DFT results

Task: estimate the DFT-HSE06 result for interstitial H near the interface of amorphous Al2O3 on β-Ga2O3(-201) (4.0 Å into the β-Ga2O3 from interface 2, bonded to 1 O at charge +1, bonded to 2 Ga at charge -1) (remark: one site in one model; shallow levels aren't counted).
Answer: stable charge across the gap of β-Ga2O3 1 e